r2SCAN+D3(BJ)-ATM gives the CsCd$_4$P$_3$(11$\bar{2}$0) surface (R$\bar{3}$m) (8.7 Å film) a surface energy of 0.5 J/m². SevenNet-l3i5 (machine-learned potential) predicts that the TiNiSi$_2$(100) surface (Pmn2$_1$) (7.6 Å film) has a surface energy of 1.3 J/m². RPBE gives the AgRu(11$\bar{2}$0) surface (P$\bar{6}$m2) (5.4 Å film) (remark: doubtful: it includes the strain energy of another functional's geometry) a surface energy of 1.1 J/m². DFT (LDA) gives the ScCdInO$_4$(11$\bar{2}$0) surface (R3m) (8.5 Å film) a surface energy of 1.2 J/m². DFT (LDA) gives the Na$_2$SO$_4$-V(010) surface (7.1 Å film) a surface energy of 0.6 J/m². PET-MAD-S 1.6 (machine-learned potential) gives the CdSb(001) surface (Pbca) (12.7 Å film) a surface energy of 0.4 J/m². DFT-r2SCAN predicts that the corundum-type Ga$_2$O$_3$(0001) surface (4.5 Å film) has a surface energy of 1.3 J/m². DFT-PBE predicts that the CuInSSe(11$\bar{2}$0) surface (R3m) (8.0 Å film) has a surface energy of 0.3 J/m².